Simulation summary

PBEsol+DMFT run on Zr2V3Mn [R-3m], Nb_Zr, 1 of 8 replaced finished: largest persistent d-electron local moment in the paramagnet = 0.287 μB, maximum short-time (τ = 0) d-shell moment = 2.012 μB
HSE06 run on Ta2NbAsP2, (010) surface slab, ~15 Å thick ({10-10} of the parent hexagonal lattice), outermost Ta replaced by W finished: workfunction = 4.5 eV